When Hf2ZrN4 (Fd-3m) is calculated with r²SCANh, the calculated band gap is 1.77 eV.